Zr₂WMoS₈ (#6) (ε_biax = +3% in the (001) plane) was studied in PBE+D3(BJ), where its volume equals 19.8 Å³ per atom.